Calculated properties

crystal & space group & case & functional & result \\
\hline
Cs2CaBrClI2 & Immm & - & r2SCAN & formation enthalpy -2.23 eV/atom \\
Hf4GaAlN2 & P-6m2 & - & PET-MAD-S 1.6 (machine-learned potential) & bulk modulus K 148 GPa \\
InAl7As5P3 & R3m & - & PBEsol & V/N 22.5 Å³/atom \\
Ba2TiOS3 & Immm & - & HSE06 & bulk modulus K 72 GPa \\
SrIrFeGe2 & I-4m2 & - & LDA & density of states within about 0.4 eV of the Fermi energy 0.776 states/eV per atom; spin polarization ratio near the Fermi energy -43.47 %; largest single-site spin moment (m_max) 0.995 μ_B \\
VGe2 & I4/mmm & +3.6% shear strain between [001] and [110] & r2SCAN & lowest zone-centre optic mode frequency (negative when imaginary) 166.0 cm-1 \\
LiCuSc2Se4 & I-42m & +5.4% shear strain between [100] and [001] & rev-vdW-DF2 & elastic strain energy 2.786 meV atom⁻¹; shear stress 0.659 GPa \\
Cu2Ga2Sn & P-3m1 & - & PET-OMat-S (machine-learned potential) & bulk modulus K 67 GPa \\
BaSr3Li4Sb4 & C2/m & - & BLYP & formation enthalpy -1.08 eV/atom \\
Sr2CuAl & R3m & - & HISS & calculated energy gap 0.00 eV \\
Ga3AlAs2Sb2 & R3m & -1% uniaxial strain along [1-100] & MACE-MPA-0 (machine-learned potential) & V/N 26.7 Å³/atom \\
NaLiCuPS4 & I-4 & +1.6% biaxial strain in the (001) plane, other dimensions held & r2SCAN & elastic strain energy 3.296 meV atom⁻¹; average in-plane stress (tensile positive) 1.611 GPa \\